First-principles data

MoNi2Ga (P4/mmm) | DFT-r2SCAN | formation energy from the elements: -0.18 eV/atom
Ir4Ni5 (I4/mmm) | PET-OMat-S (machine-learned potential) | formation energy from the elements: 0.20 eV/atom
Cu3AsTe4 (I-42m), +4.5% shear strain between [110] and [001] | DFT-PBEsol | DOS within ~0.2 eV of E_F: 0.392 states/eV per atom | strain energy: 4.617 meV per atom | tangential stress: 1.213 GPa
ordered Ba1.5Sr0.5NiSbO6 (P-4m2), on the lattice of Ba3SrNi2Bi2O12 | DFT-PBEsol | net spin moment: 0.01 μB/atom